First-principles data

Crystal & Symmetry & Case & Theory & Remark & ΔE_f [eV/atom] \\
\hline
Y2Ni4GeAs3 & P-4m2, #115 & - & DFT-LDA & doubtful: it includes the strain energy of another functional's geometry & -0.88 \\
K2Sr2STe2 & Immm, #71 & - & BEEF-vdW & - & -1.46 \\
Ba3Bi2S8 & P-3m1, #164 & - & LAK & - & -1.07 \\
SrPdSi & P213, #198 & - & hybrid DFT (HSE06) & doubtful: it includes the strain energy of another functional's geometry & -0.82 \\
HfTiNbN3 & P3m1, #156 & - & hybrid DFT (HSE06) & doubtful: it includes the strain energy of another functional's geometry & -1.54 \\
PtAgCu2 & R-3m, #166 & - & DFT (PBEsol) & - & -0.01 \\
LiAgHgBr4 & I-4, #82 & - & DFT (r2SCAN) & - & -0.95 \\
Sc3RhCu2 & P-3m1, #164 & - & vdW-DF3-opt2 & doubtful: it includes the strain energy of another functional's geometry & -0.55 \\
ordered GaSe0.75S0.25 & C2/m, #12 & isolated sheet, 1L & MACE-MPA-0+D3(BJ) (machine-learned potential) & - & -0.57 \\
CaLaPd4Ge2 & P-6m2, #187 & - & vdW-DF3-opt1 & doubtful: it includes the strain energy of another functional's geometry & -0.74 \\
Zr3GaC & Cmcm & - & SevenNet-l3i5 (machine-learned potential) & - & -0.71 \\
BeAg2SnS4 & I-4 & - & PET-MAD-S 1.6 (machine-learned potential) & - & -0.58 \\
Y2TaNbSe8 & C2, #5 & - & r2SCAN-L & doubtful: it includes the strain energy of another functional's geometry & -1.24 \\
Sr3SiCl2 & Immm & - & hybrid DFT (HSE06) & - & -1.50 \\
MgAgSb & I-4c2, #120 & - & DFT-LDA & doubtful: it includes the strain energy of another functional's geometry & -0.24 \\
Ag2Au6Al & Immm, #71 & - & hybrid DFT (HSE06) & - & -0.12 \\
Mg2LaAu4Zn & R-3m, #166 & - & r2SCAN+D3(BJ)-ATM & doubtful: it includes the strain energy of another functional's geometry & -0.60 \\
Sr4CaO5 & I4/m & - & hybrid DFT (HSE06) & - & -2.79 \\
K2N2F & C2/m, #12 & - & DFT (r2SCAN) & - & -1.25 \\
Li2IrBr5Cl & P1 & - & rev-vdW-DF2 & - & -1.09 \\
LaZrPd2Sb2 & P-3m1 & - & TM & doubtful: it includes the strain energy of another functional's geometry & -0.99 \\
Ba6ZnIn3Ge4 & C2 & - & DFT (r2SCAN) & - & -0.63 \\
SrRhNiSb2 & P4/nmm, #129 & - & DFT (PBEsol) & - & -0.64 \\
Mg2AlGaTe2Se3 & C2/m & - & PET-OMAD-S+D3(BJ) (machine-learned potential) & - & -0.69 \\